Calculated properties

| Compound | Symmetry | Case | Theory | Result |
|---|---|---|---|---|
| ordered Sn0.125Si0.875 | Pmm2, #25 | neutral silicon vacancy defect (site 3 of 5), Si-rich limit, 32-atom supercell | DFT (PBE) | E_form 3.6 eV |
| ordered Ge1.5Sn1.5N4 | C2, #5 | - | MACE-MPA-0 (machine-learned potential) | mean atomic volume 13 Å3/atom |